{"compound": "pristine (001) facet of m-HfO₂", "system": "surface Hf atom (bonded to 4 O, and to Cl of the adsorbate; 0.5 Å below the adsorbate-free surface's top heavy atom) beside reacted MoO2Cl2 (split into ClMoO2 (on Hf and O) and Cl (on Hf)), adsorption density 0.95 nm⁻²", "method": "HSE06 ΔSCF on r2SCAN+rVV10 geometries", "remark": "its lab check passed, but had no case like this; the surface is metastable, as it has a lower form; other products may be lower; less sure for a transition metal in a compound", "EB(Hf 4f7/2) − EB(substrate Hf 4f7/2) [eV]": 0.18}